DFT results

Within r2SCAN, Zr3CoNi2Al3 in P-62m, hexagonal is found to have a heat of formation of -0.61 eV per atom.
W3RuIr2 in P4/mmm, tetragonal was studied in HSE06 (remark: doubtful: it includes the strain energy of another functional's geometry), where its heat of formation equals -0.19 eV per atom.
Within PET-OMAD-S (machine-learned potential), Zr7ScPb8 in Cm, monoclinic is found to have a heat of formation of -0.19 eV per atom.
Within r2SCAN+rVV10, InGaTe3 in P2_1/c, monoclinic is found to have a heat of formation of -0.36 eV per atom.
RbMgAuTe2 in Cmme, orthorhombic was studied in OFR2 (remark: doubtful: it includes the strain energy of another functional's geometry), where its heat of formation equals -0.77 eV per atom.
Within r2SCAN+D3(BJ)-ATM, ScAlO3 perovskite in Pnma is found to have a heat of formation of -3.62 eV per atom.
Ga7AlP4As4 in R3m, rhombohedral was studied in TPSS (remark: doubtful: it includes the strain energy of another functional's geometry), where its heat of formation equals -0.39 eV per atom.
ScTiCo2 in Fm-3m, cubic was studied in LDA (remark: doubtful: it includes the strain energy of another functional's geometry), where its heat of formation equals -0.42 eV per atom.
Within PBEsol, MgZnS2 in Cm is found to have a heat of formation of -1.10 eV per atom.
Within PBEsol, HgZn4S4Se in Imm2, orthorhombic is found to have a heat of formation of -0.64 eV per atom.
Within r2SCAN+D3(BJ), a sheet of Hf2Zr2VSe10 in C2/m, monoclinic (1 ML) is found to have a heat of formation of -1.30 eV per atom.
Within PBEsol, Ba2Sc2Au2Te5Se in Pm is found to have a heat of formation of -1.17 eV per atom.
Within AM05, Na2HgSnSe4 in I-4 (remark: doubtful: it includes the strain energy of another functional's geometry) is found to have a heat of formation of -0.68 eV per atom.
Mg2NiBr6 in C2/m was studied in r2SCAN+rVV10, where its heat of formation equals -1.57 eV per atom.
Within PBEsol, Fe3Pd4Ni2 in C2/m, monoclinic is found to have a heat of formation of -0.03 eV per atom.
La2Cr4Si3GeC2 in I4mm, tetragonal was studied in HSE06 (remark: doubtful: it includes the strain energy of another functional's geometry), where its heat of formation equals -0.25 eV per atom.